Simulation summary

formula; case; theory; remark; result
amorphous HfO2 with 6.7 OH per nm²; "reaction Hf(NEtMe)4 → HfC12H32N4(H)* (in which the surface's O-H bond parts, with what it took from the surface in brackets; Hf(NEtMe)4 = tetrakis(ethylmethylamido)hafnium) at a full inhibitor layer of bis(dimethylamino)dimethylsilane (bound by SiMe2(NMe2)2 + H* → SiC4H12N* + C2H7N; 1.7 per nm²), less one molecule per cell,, 1.19 nm² cell, gas at 10 Pa"; transition-state theory on rev-vdW-DF2//r2SCAN+rVV10; "not checked against measurements; a product has no bond to the surface, and might desorb; crowded by its periodic images; one patch of a glass that a learned potential made; the product can fall back, so it assumes a further step that takes 1 s; with estimated vibrations"; "log10 of the net rate per site in s⁻¹, ignoring competing reactions (150 °C) -4.5; log10 of the net rate per site in s⁻¹, ignoring competing reactions (250 °C) -7.1; log10 of the net rate per site in s⁻¹, ignoring competing reactions (350 °C) -8.9"
clean W(110); "reaction Hf(NMe2)4 → C8H23HfN4* + H* (by C-H scission; Hf(NMe2)4 = tetrakis(dimethylamido)hafnium) at a full inhibitor layer of CF3C2H4SH (bound by CF3C2H4SH → C3H4SF3* + ½ H2; 6.1 per nm²), less one molecule per cell,, at a gas pressure of 10 Pa, in a 1.48 nm² simulation cell"; transition-state theory on rev-vdW-DF2//r2SCAN+rVV10; "not checked against measurements; the reference layer relaxed to a lower form; with estimated vibrations"; "log10 of the net rate per site in s⁻¹, ignoring competing reactions (150 °C) -32.5; log10 of the net rate per site in s⁻¹, ignoring competing reactions (250 °C) -27.6; log10 of the net rate per site in s⁻¹, ignoring competing reactions (350 °C) -24.2"
(2×2)-O/Ru(0001) with 1/4 ML of O at hcp sites; "reaction [C6H6N]H* + Ru(EtCp)2 → [C6H6N]Ru(EtCp)* + EtCpH (Ru(EtCp)2 = bis(ethylcyclopentadienyl)ruthenium) at a full inhibitor layer of aniline (bound by aniline → C6H6N* + ½ H2; 4.0 per nm²), less one molecule per cell,, at a gas pressure of 10 Pa, in a 1.76 nm² simulation cell"; transition-state theory on rev-vdW-DF2//r2SCAN+rVV10; "not checked against measurements; with estimated vibrations"; "log10 of the net rate per site in s⁻¹, ignoring competing reactions (150 °C) -18.9; log10 of the net rate per site in s⁻¹, ignoring competing reactions (250 °C) -15.4; log10 of the net rate per site in s⁻¹, ignoring competing reactions (350 °C) -12.9"
Cl-covered α-cristobalite SiO₂(101) (Cl coverage 4.9 nm⁻²); "reaction RuCp2 → Ru(C5H5)* + C5H5* (opening one of the surface's Si-O bonds; RuCp2 = bis(cyclopentadienyl)ruthenium), at a gas pressure of 10 Pa, in a 1.63 nm² simulation cell"; transition-state theory on r2SCAN+rVV10; "this method missed its lab check on sticking probabilities; other bonds change too; the product can fall back, so it assumes a further step that takes 1 s; with estimated vibrations"; "log10 of the net rate per site in s⁻¹, ignoring competing reactions (150 °C) -76.4; log10 of the net rate per site in s⁻¹, ignoring competing reactions (250 °C) -64.2; log10 of the net rate per site in s⁻¹, ignoring competing reactions (350 °C) -55.8; log10 of the net rate per site in s⁻¹, ignoring competing reactions (450 °C) -49.8"